Calculated properties

According to LAK ΔSCF on r²SCAN geometries, a Zn atom (neighbours O at 1.90, 1.92, 1.99 and 2.08 Å; nearest metal Zn at 2.83 Å) in amorphous multicomponent oxide with In, Ga and Zn cations in a mole ratio of 1:3:6 (melt-quench model no. 5, without defects) (remark: not checked against measurements; a learned potential made the glass) has a zinc 2p core-level binding energy minus its mean value in the film without defects of -0.03 eV.

At the r²SCAN ΔSCF level, a Zn atom (neighbours O at 1.93, 1.98, 2.02 and 2.11 Å; nearest metal Ga at 2.75 Å; 2.3 Å from the defect) at interstitial H (charge +1; as a hydroxyl; nearest metals Zn at 2.3 Å, Zn at 2.6 Å, In at 2.7 Å, Ga at 2.7 Å and Zn at 2.7 Å) in amorphous InGaZnO4 generated with a cooling rate of 270 K/ps (remark: not checked against measurements; a learned potential made the glass; without the cell's charged background, about 0.2 eV higher per unit of positive charge) shows a zinc 2p core-level binding energy minus its mean value in the film without defects of 0.46 eV.